Simulation summary

[PET-OMat-S (machine-learned potential)] Ti2CoNiGe2 (space group Pmc21): atomic volume = 13.9 A^3/atom